Relaxed structures from a DFT study of the reaction C8H20NSi* → CH2* + C7H18NSi* at a full inhibitor layer of (tert-butyl)(dimethylamino)dimethylsilane (bound by SiMe2(tBu)(NMe2) → SiC8H20N* + ½ H2; 2.0 per nm²) on bare W(110)

They can include metastable forms and reference structures, such as a clean host or a free molecule. Learned potentials proposed many of the starting structures, and made any amorphous part.

A slab (C24H60N3Si3W84), relaxed in r2SCAN+rVV10 with the first 42 atoms held:
174
Lattice="12.9382 0 0 -5.9863 11.47 0 0 0 30" pbc="T T F"
W 3.862 0.273 6
W 11.586 0.819 6
W 6.373 1.365 6
W 1.159 1.912 6
W 8.883 2.458 6
W 3.669 3.004 6
W -1.545 3.55 6
W 6.179 4.096 6
W 0.965 4.643 6
W 8.69 5.189 6
W 3.476 5.735 6
W -1.738 6.281 6
W 5.986 6.827 6
W 0.772 7.374 6
W 8.497 7.92 6
W 3.283 8.466 6
W -1.931 9.012 6
W 5.793 9.558 6
W 0.579 10.104 6
W -4.635 10.651 6
W 3.09 11.197 6
W 0 0 8.235
W 7.724 0.546 8.235
W 2.51 1.092 8.235
W 10.235 1.639 8.235
W 5.021 2.185 8.235
W -0.193 2.731 8.235
W 7.531 3.277 8.235
W 2.317 3.823 8.235
W 10.042 4.37 8.235
W 4.828 4.916 8.235
W -0.386 5.462 8.235
W 7.338 6.008 8.235
W 2.124 6.554 8.235
W -3.09 7.101 8.235
W 4.635 7.647 8.235
W -0.579 8.193 8.235
W 7.145 8.739 8.235
W 1.931 9.285 8.235
W -3.283 9.832 8.235
W 4.441 10.378 8.235
W -0.772 10.924 8.235
W 3.862 0.261 10.482
W 11.598 0.834 10.483
W 6.363 1.35 10.475
W 1.156 1.909 10.465
W 8.89 2.47 10.474
W 3.664 2.996 10.479
W -1.545 3.559 10.485
W 6.182 4.088 10.455
W 0.96 4.639 10.48
W 8.685 5.191 10.467
W 3.479 5.739 10.472
W -1.753 6.273 10.477
W 5.978 6.821 10.475
W 0.757 7.37 10.461
W 8.505 7.927 10.465
W 3.282 8.458 10.481
W -1.915 9.018 10.475
W 5.791 9.552 10.47
W 0.585 10.102 10.473
W -4.63 10.661 10.476
W 3.09 11.197 10.466
W 12.904 0.007 12.62
W 7.749 0.553 12.618
W 10.236 1.657 12.623
W 5.001 2.177 12.622
W 7.496 3.284 12.613
W 2.318 3.757 12.595
W 7.31 6.026 12.582
W -3.098 7.124 12.618
W -0.547 8.17 12.618
W 7.124 8.726 12.621
W 1.963 9.276 12.606
W -3.319 9.83 12.645
W 4.44 10.373 12.629
W 2.534 1.056 12.705
W -0.229 2.756 12.726
W 9.996 4.362 12.722
W 4.801 4.925 12.672
W -0.326 5.454 12.654
W 2.157 6.536 12.666
W 4.629 7.661 12.713
W -0.739 10.923 12.736
C 3.873 6.407 14.425
C -0.132 4.03 14.624
H 4.302 5.364 14.645
H 2.748 6.21 14.611
C -3.599 11.263 14.597
H -0.141 5.18 14.658
H -3.501 10.118 14.654
H 9.116 6.458 14.895
H 0.06 8.865 15.047
H 0.837 3.856 15.119
N 9.932 4.517 15.113
N -0.734 10.825 15.143
H -4.575 11.382 15.093
H 4.911 2.446 15.161
H 7.824 4.458 15.222
H 7.435 8.586 15.212
H 10.371 1.426 15.294
H 8.605 2.873 15.346
H -2.074 6.423 15.252
H -1.695 8.937 15.325
H 1.374 10.895 15.258
H 6.575 1.002 15.381
C -3.03 5.95 15.48
H 6.885 6.939 15.53
H 5.938 10.404 15.507
C 8.681 3.919 15.645
C -0.744 9.407 15.574
H 2.513 9.088 15.65
C 0.514 11.427 15.679
Si 3.785 0.25 15.753
Si -1.537 3.676 15.799
C 4.241 2.049 15.936
H 3.334 2.655 15.883
C 6.873 7.954 15.931
H 11.899 1.3 16.131
C 10.974 1.88 16.09
Si 4.191 7.347 16.063
N 5.527 8.432 16.088
H 5.606 4.62 16.224
C 5.468 9.852 16.339
H 1.766 7.682 16.401
C 2.647 8.328 16.425
H 4.439 10.201 16.416
H 9.664 6.093 16.54
H 2.913 4.709 16.595
H -0.551 9.317 16.65
H 8.635 3.996 16.739
H 0.279 5.911 16.726
H 0.555 11.347 16.773
H 4.722 2.234 16.901
H 7.44 7.967 16.876
H -4.198 9.73 16.879
H 10.439 1.741 17.035
H 1.373 0.785 17.233
C 5.638 5.113 17.2
H 0.888 3.388 17.345
H 6.584 5.651 17.277
H -1.249 6.56 17.327
H 5.997 10.12 17.268
C 4.439 6.037 17.44
H 2.684 8.827 17.397
H -2.681 8.987 17.392
C -1.066 4.379 17.538
C 3.168 5.189 17.545
C -0.486 5.801 17.499
C -2.717 11.184 17.538
C -3.378 9.804 17.593
C 2.199 0.741 17.949
H 2.312 5.788 17.857
C 0.046 3.438 18.039
H 5.652 4.324 17.963
H 2.608 1.748 18.051
H -0.319 2.422 18.2
H 3.3 4.391 18.287
H 9.942 5.055 18.343
H -0.837 10.465 18.414
H -0.014 6.031 18.463
H 4.912 0.739 18.575
H 10.284 3.349 18.65
C -2.202 4.34 18.568
H -3.798 9.634 18.593
C -1.587 11.244 18.572
H 5.546 7.407 18.734
C 4.656 6.773 18.769
H 1.772 0.459 18.92
H 0.437 3.805 18.996
H 3.803 7.405 19.03
H -1.809 4.599 19.559
H 4.791 6.05 19.583
H -2 11.093 19.577
